Calculated properties

## Cd3In4Se9 in C2, monoclinic
HSE06 results
computed energy gap: 1.7 eV

## HfO2 in P42/nmc, (102) surface
r2SCAN results
γ_surf: 1.3 J/m2